## wolframite-type O4ScTa, +1.5% uniaxial strain along [001]
r²SCAN results
atomic volume: 11.8 A^3/atom

## Pd4GeSi3 (Pm), -2% biaxial strain in the (010) plane
r²SCAN results
mean density of states in a window of roughly ±0.2 eV centred on EF: 0.217 states/eV per atom
total energy per atom referenced to zero strain: 7.525 meV per atom
half-trace of the in-plane stress tensor (compression negative): -4.007 GPa